Calculated properties

Te2Br (Pnma), iodine substituting for bromine (site 2 of 2), site fraction 1/16
functional: r2SCAN+rVV10
substitutional energy: 0.28 eV

Sc3SiC (Pm-3m), Pb substituting for Si, 1 in 8
functional: PBEsol
substitutional energy: -0.07 eV

Cd3Hg2STe4 (P1), Al substituting for Cd (next to 4 Te), 1 in 9
functional: SevenNet-l3i5 (machine-learned potential)
substitutional energy: -0.11 eV

delafossite InAgO2, zirconium substituting for indium, site fraction 1/7
functional: PBEsol
substitutional energy: -4.33 eV

Ta2V3Ni (R-3m), Mo substituting for Ta, 1 in 8
functional: BEEF-vdW
remark: doubtful: it includes the strain energy of another functional's geometry
substitutional energy: 0.42 eV

Al4Ga4NP7 (P1), zinc substituting for gallium (site 1 of 4), site fraction 1/8
functional: r2SCAN+D4
substitutional energy: 1.12 eV

zinc-blende HgSe (F-43m), beryllium substituting for mercury, site fraction 1/16
functional: AM05
remark: doubtful: it includes the strain energy of another functional's geometry
substitutional energy: -0.61 eV

NbTiGe (P4/nmm), magnesium substituting for titanium, site fraction 1/8
functional: HSE06
substitutional energy: 1.78 eV

Zr5In (P-62m), Pb substituting for In, 1 in 6
functional: PET-MAD-S 1.6 (machine-learned potential)
substitutional energy: 0.08 eV

NiCoHf2Si2 (R3m), germanium substituting for silicon (next to 3 Co and 1 Ni), site fraction 1/8
functional: r2SCAN
substitutional energy: 0.16 eV

GaNb3C2 (P63/mmc), zirconium substituting for niobium (3-fold site), site fraction 1/24
functional: r2SCAN+SOC
remark: doubtful: it includes the strain energy of another functional's geometry
substitutional energy: -0.44 eV

InGa4P4As (Imm2), Mg substituting for Ga (site 3 of 4), 1 in 12
functional: LDA
remark: doubtful: it includes the strain energy of another functional's geometry
substitutional energy: 0.64 eV